- reaction Ru(dmbd)(CO)3* → Ru(CH3C(CH)C(CH2)CH3)(CO)3* + H* on Ru(10-15) precovered with 1.2 dmbd per nm², 1.69 nm² cell, dmbd: 2,3-dimethylbutadiene: harmonic transition-state theory on rev-vdW-DF2 (remark: this method missed its lab check on clean surfaces' barriers; an adsorbed state may be short-lived; may be too fast, as any rise to the separated fragments isn't counted) log10 of the forward rate coefficient in s⁻¹ at 200 °C 6.4, log10 of the forward rate coefficient in s⁻¹ at 300 °C 7.2, log10 of the forward rate coefficient in s⁻¹ at 400 °C 7.9
- the reaction Ir(acac)* → Ir* + acac* on Ir(100), acac: acetylacetonate: harmonic transition-state theory on optB88-vdW//rev-vdW-DF2 (remark: the same calculation in rev-vdW-DF2 missed its lab check on barriers; no saddle was found on the path) log10 of the forward rate coefficient in s⁻¹ at 200 °C 6.2, log10 of the forward rate coefficient in s⁻¹ at 300 °C 7.7, log10 of the forward rate coefficient in s⁻¹ at 400 °C 8.7, common logarithm of the rate constant of the back reaction in s⁻¹ per site, at 300 °C and unit coverages 8.4
- reaction Al(EtCp)(CH3)* → Al(CH3)* + (EtCp)* on Al-terminated Ni2Al3(10-11): harmonic transition-state theory on rev-vdW-DF2 (remark: this method missed its lab check on barriers; an adsorbate's ring lies on the surface, and has nearly left its metal) log10 of the forward rate coefficient in s⁻¹ at 200 °C 11.4, log10 of the forward rate coefficient in s⁻¹ at 300 °C 11.6, log10 of the forward rate coefficient in s⁻¹ at 400 °C 11.8
- reaction Rh(acac)(cod)* → Rh(cyclo[CH2CH2CHCHCH2CHCHCH])(acac)* + H* on Rh(111) precovered with 15.9 Zn per nm², 1.57 nm² cell, acac: acetylacetonate, cod: 1,5-cyclooctadiene: harmonic transition-state theory on optB88-vdW//rev-vdW-DF2 (remark: the same calculation in rev-vdW-DF2 missed its lab check on clean surfaces' barriers; may be too fast, as any rise to the separated fragments isn't counted) log10 of the forward rate coefficient in s⁻¹ at 200 °C -1.4, log10 of the forward rate coefficient in s⁻¹ at 300 °C 1.2, log10 of the forward rate coefficient in s⁻¹ at 400 °C 3.1, log10 of the reaction probability per incident gas molecule at 300 °C -7.7
- the reaction RuO3(OH)* → RuO3* + OH* on Al/Ru-terminated RuAl(110): harmonic transition-state theory on rev-vdW-DF2 (remark: this method missed its lab check on barriers; further bonds break past the saddle) log10 of the forward rate coefficient in s⁻¹ at 200 °C 11.5, log10 of the forward rate coefficient in s⁻¹ at 300 °C 11.7, log10 of the forward rate coefficient in s⁻¹ at 400 °C 11.8, common logarithm of the rate constant of the back reaction in s⁻¹ per site, at 300 °C and unit coverages 9.6
- the reaction Ni(tmeda)Cl2* + H* → Ni(tmeda)Cl* + HCl* on Ni/Si-terminated NiSi(111) precovered with 2.6 H per nm², 1.54 nm² cell, tmeda: tetramethylethylenediamine: harmonic transition-state theory on optB88-vdW//rev-vdW-DF2 (remark: the same calculation in rev-vdW-DF2 missed its lab check on clean surfaces' barriers; an adsorbed state may be short-lived; the layer rearranges into a higher form than its reference, and a lower one may exist; may be too fast, as any rise to the separated fragments isn't counted) lg(kf/s⁻¹) at 200 °C, site-normalised, unit coverages 0.4, lg(kf/s⁻¹) at 300 °C, site-normalised, unit coverages 2.6, lg(kf/s⁻¹) at 400 °C, site-normalised, unit coverages 4.2
- bond-breaking step HCOOH* → HCOO* + hydrogen adatom on molybdenum (110) with a preadsorbed CO density of 10.7 nm⁻², 1.12 nm² cell: harmonic transition-state theory on rev-vdW-DF2 (remark: this method missed its lab check on clean surfaces' barriers) log10 of the forward rate coefficient in s⁻¹ at 200 °C 6.3, log10 of the forward rate coefficient in s⁻¹ at 300 °C 7.6, log10 of the forward rate coefficient in s⁻¹ at 400 °C 8.5, common logarithm of the rate constant of the back reaction in s⁻¹ per site, at 300 °C and unit coverages -0.9
- the reaction SiBr2CH3* → SiBrCH3* + Br* on Si-terminated hexagonal MoSi2(10-11): harmonic transition-state theory on RPBE//rev-vdW-DF2 (remark: no saddle, as the path falls straight to the products) log10 of the forward rate coefficient in s⁻¹ at 200 °C 8.7, log10 of the forward rate coefficient in s⁻¹ at 300 °C 9.3, log10 of the forward rate coefficient in s⁻¹ at 400 °C 9.7
- reaction Cu(hfac)(cod)* → Cu(hfac)* + cod* on Al/Cu-terminated θ-CuAl2(101), cod: 1,5-cyclooctadiene, hfac: hexafluoroacetylacetonate: harmonic transition-state theory on RPBE//rev-vdW-DF2 (remark: it probably has a faster way to split) log10 of the forward rate coefficient in s⁻¹ at 200 °C 10.7, log10 of the forward rate coefficient in s⁻¹ at 300 °C 11.2, log10 of the forward rate coefficient in s⁻¹ at 400 °C 11.6, common logarithm of the rate constant of the back reaction in s⁻¹ per site, at 300 °C and unit coverages 6.1, log10 of the reaction probability per incident gas molecule at 300 °C -5.9
- the reaction NiCp(NO)* → Ni(Cp)* + NO* on Al/Ni-terminated NiAl(110) precovered with 6.4 CH3 per nm², 0.94 nm² cell: harmonic transition-state theory on RPBE//rev-vdW-DF2 (remark: the saddle has no imaginary mode on a rigid slab; may be too fast, as any rise to the separated fragments isn't counted; the reactant is unbound in this method, so this means little) log10 of the forward rate coefficient in s⁻¹ at 200 °C 3.9, log10 of the forward rate coefficient in s⁻¹ at 300 °C 5.5, log10 of the forward rate coefficient in s⁻¹ at 400 °C 6.6
- reaction C6H6* → cyclo[CCHCHCHCHCH]* + H* on Si/Ti-terminated C54-TiSi2(131) (axes a < b < c): harmonic transition-state theory on optB88-vdW//rev-vdW-DF2 (remark: the same calculation in rev-vdW-DF2 missed its lab check on barriers) log10 of the forward rate coefficient in s⁻¹ at 200 °C -1.2, log10 of the forward rate coefficient in s⁻¹ at 300 °C 1.3, log10 of the forward rate coefficient in s⁻¹ at 400 °C 3.0, common logarithm of the rate constant of the back reaction in s⁻¹ per site, at 300 °C and unit coverages 2.0, log10 of the reaction probability per incident gas molecule at 300 °C -3.7
- reaction Co(acac)2* → Co(CH3C(O)CHC(CH2)O)(acac)* + H* on Co/Si-terminated CoSi(100) precovered with 14.1 Si per nm², 1.56 nm² cell, acac: acetylacetonate: harmonic transition-state theory on r2SCAN+rVV10//rev-vdW-DF2 (remark: the same calculation in rev-vdW-DF2 missed its lab check on clean surfaces' barriers; the surface itself rearranges; an adsorbed state may be short-lived; the slab's lower magnetic state isn't used; may be too fast, as any rise to the separated fragments isn't counted; may be bound too weakly, as this method favours another spin) log10 of the forward rate coefficient in s⁻¹ at 200 °C 1.2, log10 of the forward rate coefficient in s⁻¹ at 300 °C 3.1, log10 of the forward rate coefficient in s⁻¹ at 400 °C 4.4